Computed values

Within vdW-DF-cx, HfTiV2Se8 [C2/m] (remark: doubtful: it includes the strain energy of another functional's geometry) is found to have an E_f of -0.98 eV/atom.

An Al substitutional on Si (Al_{Si}) (site 2 of 5) in Ge6Si5C [Pm] (1 in 10) was studied in HSEsol, where its mean density of states in a window of roughly ±0.4 eV centred on EF equals 0.116 states/eV per atom.

the SrMg2Y(110) surface [P4/mmm] (13.9 Å film) was studied in HSE06, where its mean density of states in a window of roughly ±0.2 eV centred on EF equals 0.884 states/eV per atom.

Within SevenNet-0+D3(BJ) (machine-learned potential), KRb3Al4As4O2 [P1] is found to have a V/N of 23.8 Å^3/atom.

the BaPdP(11-20) surface [P-6m2] (6.2 Å film) was studied in optB88-vdW (remark: doubtful: it includes the strain energy of another functional's geometry), where its E_surf equals 0.94 J m⁻².

A Ni substitutional on Co (Ni_{Co}) in L12 CoPt3 (1 in 8) was studied in PBEsol (remark: doubtful), where its substitutional energy equals -0.22 eV.

Within MACE-MPA-0 (machine-learned potential), a neutral Sc vacancy (15-fold site) in Sc3PdO [Cmcm] (30-atom cell, from the pure elements) is found to have a formation energy E_f of 1.97 eV.

Within r²SCAN+D3(BJ), a sheet of HfSeTe [Cm] (1 layer) is found to have an ionization energy of 4.95 eV.

Within PBEsol, CaCoPdGe2 [I-4m2] is found to have a length of lattice vector a of 4.073 angstrom, a lattice constant c of 10.28 angstrom, a density of 6.829 g/cm³, a mean nearest-neighbor separation of 2.558 angstrom and a smallest interatomic separation of 2.410 angstrom.

MgBePo2 [P-4m2] was studied in r2SCAN, where its bulk modulus B0 equals 40 GPa.

Bi3AsSe3 [P21/m] was studied in r2SCAN, where its smallest interatomic separation equals 2.668 angstrom.

Within HSE06, TlIn3ZrTe4 [P-1] (remark: doubtful: it includes the strain energy of another functional's geometry) is found to have a mixing energy relative to Tl4ZrTe4 and In4ZrTe4 in the C2/m structure of -3.206 meV atom⁻¹.

Within r2SCAN, a neutral Al vacancy (V_{Al}) (4-fold site) in BaAgAl3 [I4mm] (25-atom cell) is found to have a mean density of states in a window of roughly ±0.4 eV centred on EF of 0.390 states/eV per atom.

A neutral Y antisite on the Zn site (Y_{Zn}) (site 4 of 4) in YSc3Zn8 [P3m1] (36-atom cell) was studied in HSE06, where its mean density of states in a window of roughly ±0.4 eV centred on EF equals 0.554 states/eV per atom.

An As substitutional on Ge (As_{Ge}) (4-fold site) in SrAu2Ge2 [Cmme] (1 in 12) was studied in PBEsol (remark: doubtful), where its substitutional energy equals 0.01 eV.

SrCa2Cu2 [P4/mbm] was studied in N12, where its mean density of states in a window of roughly ±0.4 eV centred on EF equals 0.716 states/eV per atom.

Within HSE06, the Li2InSbSe4(100) surface [I-4m2] (5.6 Å film) is found to have a calculated energy band gap of 1.11 eV.

the SrCrMn2F8(010) surface [Cmmm] (11.1 Å film) was studied in LDA (remark: not the ground state), where its ionization energy equals 4.11 eV.

Within PBEsol, a neutral Cu antisite on the Fe site (Cu_{Fe}) in CuMnFe4O8 [F-43m] (28-atom cell, from the pure elements) (remark: doubtful) is found to have a formation energy E_f of 1.56 eV.

Within PBEsol+D3, Ba5Sb2O2 [C2/m] is found to have a calculated energy band gap of 1.10 eV.

FeCoPt [Imm2] was studied in r2SCAN, where its mean density of states in a window of roughly ±0.2 eV centred on EF equals 0.842 states/eV per atom, its average band velocity magnitude at EF equals 3.362 10⁵ m/s, its spin polarization near the Fermi level equals -68.71 % and its maximum spin magnetic moment on a single atom equals 3.022 μ_B.

Within r²SCAN+D3(BJ)-ATM+SOC, a Bi substitutional on Se (Bi_{Se}) (site 2 of 2) in NbSe2 [P63/mmc] (1 in 32) (remark: doubtful: the cells may differ in a second way, such as a distortion that only some of them made, so their differences needn't come from the stated change) is found to have a mean density of states in a window of roughly ±0.4 eV centred on EF of 0.588 states/eV per atom.

Within LDA, InTaO3 [C2/m] is found to have a me* of 0.61 m0.

the Y2IrNi(110) surface [Amm2] (8.4 Å film) was studied in r²SCAN+rVV10, where its E_surf equals 1.47 J m⁻².